Simulation summary

Calculations on Mg2MnAs2O8 in P-1, No. 2 with PBEsol yield a formation energy of -1.84 eV per atom.

With MACE-MPA-0 (machine-learned potential), we obtain for FePt3Co12 in P4/mmm, No. 123 a formation energy of -0.03 eV per atom.